First-principles data

hybrid DFT (HSE06) run on AuSb2S2 (space group P2_1/m), free-standing 2D crystal, 1 layer (remark: doubtful: the k-mesh, or the interpolation on it, may be too coarse) finished: density of states within about 0.2 eV of the Fermi energy = 0.135 states/eV per atom
optB88-vdW run on TiVGe (space group I4/mmm), (001) surface, 20.8 Å film finished: density of states within about 0.2 eV of the Fermi energy = 0.741 states/eV per atom
DFT (LDA) run on RuCo2Ag (space group P3m1), (11-20) surface, 5.3 Å film finished: density of states within about 0.2 eV of the Fermi energy = 1.375 states/eV per atom, electron spin polarization in an energy window around E_F = -30.85 %, maximum local spin moment = 1.852 μB
DFT (PBEsol) run on Zr3Ti2Zn (space group P4/mmm), (110) surface, 8.6 Å film finished: density of states within about 0.2 eV of the Fermi energy = 1.471 states/eV per atom
OFR2 run on Ru2Al3 (space group I4/mmm) finished: density of states within about 0.2 eV of the Fermi energy = 0.265 states/eV per atom
DFT (PBEsol) run on Zr-Mo-Cu compound Zr2MoCu, (110)-oriented film, about 7 Å thick, with Ni for the outermost Cu finished: density of states within about 0.2 eV of the Fermi energy = 1.281 states/eV per atom
TM run on Au-Ag compound AuAg5 (space group P4/mmm), (110) slab, 6.1 Å film finished: density of states within about 0.2 eV of the Fermi energy = 0.327 states/eV per atom
r2SCAN+D3(BJ)-ATM run on potassium vanadium bromide K2VBr6 (space group Fm-3m) (remark: doubtful: the run may have ended in a false, metastable or unconverged electronic or spin state) finished: density of states within about 0.2 eV of the Fermi energy = 0.685 states/eV per atom, electron spin polarization in an energy window around E_F = 99.98 %
DFT (LDA) run on Rh-In compound Rh2In3 (space group P-3m1), (0001) slab, 21.9 Å film finished: density of states within about 0.2 eV of the Fermi energy = 0.548 states/eV per atom
DFT (r2SCAN) run on Zr4Mn (space group I4/m), (100) surface, 11.7 Å film finished: density of states within about 0.2 eV of the Fermi energy = 0.900 states/eV per atom
rVV10 run on Ti2Hf2Se5Te3 (space group Pm), free-standing 2D crystal, 3 layers finished: density of states within about 0.2 eV of the Fermi energy = 0.337 states/eV per atom
DFT (PBEsol) run on Ir-Rh-Co compound IrRhCo2 (space group I-4m2), (100) slab, 5.4 Å film finished: density of states within about 0.2 eV of the Fermi energy = 1.930 states/eV per atom, electron spin polarization in an energy window around E_F = -29.93 %, maximum local spin moment = 1.720 μB
DFT (r2SCAN) run on Sc-Mn-Rh compound ScMnRh2 (space group Fm-3m) finished: density of states within about 0.2 eV of the Fermi energy = 0.451 states/eV per atom, average v_F = 3.920 10⁵ m/s, electron spin polarization in an energy window around E_F = 30.77 %, shear modulus (VRH average) = 70.34 GPa, Young's modulus (Voigt–Reuss–Hill average) = 183.8 GPa, elastic stiffness c11 = 246.0 GPa
r2SCAN+rVV10 run on Ni2GaGe2 (space group Pmmn), (100) surface, 6.0 Å film finished: density of states within about 0.2 eV of the Fermi energy = 0.446 states/eV per atom
hybrid DFT (HSE06) run on Mn-Co-Al compound MnCo2Al, (110)-oriented film, about 10 Å thick, with Sn for the outermost Al finished: density of states within about 0.2 eV of the Fermi energy = 0.267 states/eV per atom, electron spin polarization in an energy window around E_F = 9.74 %, maximum local spin moment = 3.743 μB
DFT (r2SCAN) run on strontium copper rhodium antimonide SrCuRhSb2 (space group P4/nmm), (100) slab, 4.5 Å film finished: density of states within about 0.2 eV of the Fermi energy = 0.446 states/eV per atom